When Ca3IrO5 in Amm2 is calculated with r2SCAN (remark: the magnetic order is undecided), the largest atomic moment is 0.49 μB, the magnetisation is 0.05 T, the size of the spin polarisation at Fermi level is 33 % and the lead of parallel spins over the best other order is -1 meV per magnetic atom. When Mo2O5 in P-1 is calculated with r²SCAN+U, the largest atomic moment is 1.50 μB, the magnetisation is 0.00 T and the lead of parallel spins over the best other order is -9.3 meV per magnetic atom. We ran r2SCAN on Co₂TiGa in No. 139 and found that its largest atomic moment is 1.17 μB, its magnetisation is 0.00 T, its size of the spin polarisation at Fermi level is 0.00 % and its lead of parallel spins over the best other order is -41 meV per magnetic atom. As measured, Co2TiGa (L2_1, Fm-3m) has a saturation moment per atom of 0.2 μB. We ran r2SCAN on BaNi₂Fe₂N₄ in No. 15 and found that its largest atomic moment is 2.97 μB, its magnetisation is 0.00 T, its size of the spin polarisation at Fermi level is 0.00 % and its lead of parallel spins over the best other order is -80 meV per magnetic atom. When VO in No. 57 is calculated with HSE06, the largest atomic moment is 2.12 μB, the magnetisation is 0.00 T and the lead of parallel spins over the best other order is -462 meV per magnetic atom. We ran r2SCAN on Mn₂Co₄B₃ in No. 51 and found that its largest atomic moment is 2.90 μB, its magnetisation is 1.62 T, its size of the spin polarisation at Fermi level is 31 % and its lead of parallel spins over the best other order is 44 meV per magnetic atom. We ran r²SCAN+U on BaNi2TiO6 in Ama2 and found that its largest atomic moment is 1.66 μB, its magnetisation is 0.00 T and its lead of parallel spins over the best other order is -1 meV per magnetic atom. When La₁₀ThCoNiSb₁₁ in No. 1 is calculated with r2SCAN (remark: the magnetic order is undecided), the largest atomic moment is 1.63 μB, the magnetisation is 0.00 T, the size of the spin polarisation at Fermi level is 0.00 % and the lead of parallel spins over the best other order is -3 meV per magnetic atom.